Computed values

Calculations on orthorhombic InBa₂GeTe₅ in #36 with r2SCAN+rVV10 yield an average Ba Bader charge of 1.40 e, an average In Bader charge of 0.79 e, an average Ge Bader charge of 0.47 e and an average Te Bader charge of -0.81 e.